According to r2SCAN+rVV10, Ni4GeSi3 in R3 has a density of states within about 0.2 eV of the Fermi level of 0.331 states/eV per atom. At the GGA-PBE level, ReSeTe in P-3m1, No. 164 shows a density of states within about 0.2 eV of the Fermi level of 0.731 states/eV per atom. At the WC level, TiZrSi2 in Pmmm, No. 47 shows a density of states within about 0.2 eV of the Fermi level of 0.522 states/eV per atom and a mean Fermi velocity of 4.406 10⁵ m/s. At the r²SCAN level, Ti2CSn in P63/mmc, No. 194 (constrained to the Hf2CSn lattice) shows a density of states within about 0.2 eV of the Fermi level of 0.614 states/eV per atom. At the rSCAN level, MoWN2 in P-3m1, No. 164 ((0001)-plane biaxial strain: +1%, cell clamped out of plane) shows a density of states within about 0.2 eV of the Fermi level of 0.430 states/eV per atom and a mean Fermi velocity of 7.462 10⁵ m/s. At the PBE+D3(BJ) level, MoTaAs2Cl2 in Cm, No. 8 (-1.2% strain applied along the [001] axis) shows a density of states within about 0.2 eV of the Fermi level of 0.491 states/eV per atom, an energy relative to the unstrained cell of 1.637 meV/atom and a uniaxial stress, positive in tension of -2.071 GPa. According to GGA-PBE, Nb2Ta4N3 in C2/m, No. 12 has a density of states within about 0.2 eV of the Fermi level of 0.382 states/eV per atom. At the DFT-LDA level, MoNbO5 in I4mm, No. 107 shows a density of states within about 0.2 eV of the Fermi level of 0.285 states/eV per atom. According to r²SCAN, NiMnO2 in P4/mmm, No. 123 has a density of states within about 0.2 eV of the Fermi level of 0.389 states/eV per atom, a mean Fermi velocity of 2.782 10⁵ m/s, a spin polarisation near the Fermi level of -26.34 % and a largest spin moment on one atom of 4.377 μB. At the PBE+D3(BJ) level, PbAl2TiO6 in P-3m1 shows a density of states within about 0.2 eV of the Fermi level of 0.410 states/eV per atom, a spin polarisation near the Fermi level of 50.14 % and a largest spin moment on one atom of 0.249 μB. According to TPSS, A15 Nb3Os in Pm-3n (+2% uniaxial strain along [001]) has a density of states within about 0.2 eV of the Fermi level of 0.677 states/eV per atom. According to revPBE, ZnAgZrC2 in I-4m2, No. 119 ((001)-plane biaxial strain: -2.4%, cell clamped out of plane) has a density of states within about 0.2 eV of the Fermi level of 0.437 states/eV per atom, an energy relative to the unstrained cell of 16.89 meV/atom and a mean in-plane stress, positive in tension of -5.833 GPa. According to DFT-LDA, a nanosheet of NbSSe (+4.5% in-plane uniaxial strain perpendicular to the shortest lattice vector) has a density of states within about 0.2 eV of the Fermi level of 0.910 states/eV per atom, an energy relative to the unstrained cell of 17.55 meV/atom and a uniaxial stress, positive in tension of 3.983 N/m. According to GGA-PBEsol, tetragonal MoSi2 has a density of states within about 0.2 eV of the Fermi level of 0.085 states/eV per atom. According to WC, CuAl2 in P4/mmm, No. 123 has a density of states within about 0.2 eV of the Fermi level of 0.288 states/eV per atom and a mean Fermi velocity of 10.85 10⁵ m/s. In experiments on FeBiO3 (R3c), the ordered moment is 3.75 μB (for Fe). According to GGA-PBE, FeBiO3 in R3m, No. 160 has a density of states within about 0.2 eV of the Fermi level of 0.564 states/eV per atom, a spin polarisation near the Fermi level of -58.61 % and a largest spin moment on one atom of 2.724 μB. According to PW91, Pt4GeSi3 in R3m, No. 160 has a density of states within about 0.2 eV of the Fermi level of 0.214 states/eV per atom. At the GGA-PBEsol level, a nanosheet of TaZrS2Te2 shows a density of states within about 0.2 eV of the Fermi level of 0.555 states/eV per atom. According to SCAN, Ta3W3N4 in P4mm has a density of states within about 0.2 eV of the Fermi level of 0.269 states/eV per atom. At the r²SCAN level, CuNaO2 in P4/mmm, No. 123 shows a density of states within about 0.2 eV of the Fermi level of 0.672 states/eV per atom, a mean Fermi velocity of 2.803 10⁵ m/s and an energy relative to the Cmcm structure of 236.7 meV/atom. According to GFN1-xTB (tight binding), WZrS2 in Pmm2, No. 25 (under uniaxial strain of -3% in the [010] direction, other dimensions fixed) (remark: doubtful: it relaxed to a cell whose proportions differ from the given one's by over 8%) has a density of states within about 0.2 eV of the Fermi level of 0.829 states/eV per atom, a mean Fermi velocity of 2.179 10⁵ m/s, an energy relative to the unstrained cell of 10.06 meV/atom and a uniaxial stress, positive in tension of -5.895 GPa. At the GGA-PBEsol level, Zn2HgSe3 in Immm, No. 71 shows a density of states within about 0.2 eV of the Fermi level of 0.382 states/eV per atom. According to GGA-PBE, AlCu2Pt in C2/m, No. 12 (+2% strain applied along the [100] axis) has a density of states within about 0.2 eV of the Fermi level of 0.302 states/eV per atom, a mean Fermi velocity of 8.288 10⁵ m/s, an energy relative to the unstrained cell of 1.659 meV/atom and a uniaxial stress, positive in tension of 1.984 GPa. At the GGA-PBE level, Pd4GeSi in P-6m2 shows a density of states within about 0.2 eV of the Fermi level of 0.479 states/eV per atom.